Simulation summary

- VO2 (space group I4/m), (100) surface, 10.0 Å film: HSE03 (remark: doubtful) electron affinity χ 6.12 eV
- PtAl2, slab cut parallel to the (311) plane, thickness: approx. 7 Å: hybrid DFT (HSE06) calculated energy gap 0.00 eV
- Li4SSe (space group P4/mmm): RS-DDH calculated width of the largest electronic gap close to E_F 4.501 eV, calculated occupied-unoccupied gap 4.501 eV
- Pt2Al3 (space group P-3m1), (11-20) surface, 6.3 Å thick layer: rMS-RPBEl (remark: doubtful) work function φ 4.62 eV
- Y3Ge2Si2 (space group C2/m), (001) surface, 20.0 Å thick layer: hybrid DFT (HSE06) near-Fermi-level density of states (DOS, window half-width ≈ 0.2 eV) 0.351 states/eV per atom
- HfZrCS (space group P-6m2), N(C), substitution level 1/8: DFT-PBEsol substitution energy -1.31 eV
- anticotunnite Mg2Si, (010) surface, 4.2 Å thick layer: DFT-PBEsol work function φ 3.28 eV
- Pd2AuAl (space group P4/mmm), Li(Pd), substitution level 1/16: DFT (r2SCAN) substitution energy 0.29 eV
- Ga2AlN3 (space group P31m), neutral Ga vacancy (site 2 of 2), 36-atom cell: LMBJ total magnetization of the cell 3 μ_B, maximum local spin moment 0.551 μ_B
- Ba2PdGa2, (001) film, about 11 Å thick (on the ordered crystal's own axes), with Al for the outermost Ga: MVS work function φ 2.52 eV
- ScAgTe2 (space group P-421m): PET-OMat-S (machine-learned potential) ΔE_f -0.79 eV per atom
- TiFeIrGa (space group F-43m), (110) surface, 6.3 Å film: DFT (r2SCAN) (remark: doubtful) net magnetic moment μ 0.43 μ_B/atom
- La6Co2N (space group C2/m): SevenNet-0 (machine-learned potential) (remark: doubtful: it relaxed to a cell whose proportions differ from the given one's by over 8%) lowest q = 0 optical phonon frequency ν_opt (minus sign if imaginary) 10.08 cm⁻¹
- CsC2N5 (space group C2/c), Ge substituting for C (2-fold site), 1 in 8: DFT (r2SCAN) a-axis length 8.463 Å, cell parameter along the b axis 11.49 Å, c 6.799 Å, d_avg (doped site to nearest atom) 1.626 Å, ΔV_atom/V_atom 3.013 %
- La3Au3AlGa5 (space group Cm): DFT (r2SCAN) near-Fermi-level density of states (DOS, window half-width ≈ 0.4 eV) 0.440 states/eV per atom, ΔH_mix relative to LaAuGa2 (R-3m) and LaAuAl2 (R-3m) 0.055 meV/atom
- Pd2Al (space group I4/mmm), (101) surface, 14.1 Å thick layer: DFT (LDA) (remark: doubtful: it includes the strain energy of another functional's geometry) surface energy γ 2.08 J m⁻²
- K2CuNbSe4 (space group Fddd): BEEF-vdW calculated energy gap 1.68 eV
- MgCu2SiS4 (space group Pmn21), As(S) (site 2 of 3), substitution level 1/16: DFT (r2SCAN) a-axis length 7.528 Å, cell parameter along the b axis 6.439 Å, c 6.220 Å, mean dopant–neighbour distance over the 4 closest atoms 2.374 Å, ΔV_atom/V_atom 1.139 %
- SrVO3 (space group P21/m), (010) surface, 5.9 Å film: DFT (r2SCAN) surface energy γ 0.76 J m⁻²
- RhAl8 (space group I4/mmm), (100) surface, 12.6 Å thick layer: DFT (r2SCAN) surface energy γ 1.10 J m⁻²
- SrCa2Pd2 (space group P4/mbm), (100) surface, 11.8 Å thick layer: DFT-PBEsol work function φ 2.97 eV
- Tl2Cu2GeTe4 (space group Fmm2), (110) surface, 4.1 Å film: hybrid DFT (HSE06) electron affinity χ 4.25 eV
- GaAl5P5As (space group P3m1): HISS calculated width of the largest electronic gap close to E_F 2.225 eV, calculated occupied-unoccupied gap 2.225 eV
- Cd3Hg2Se2S3 (space group Imm2): Stillinger-Weber (force field) average volume per atom 26.1 Å³/atom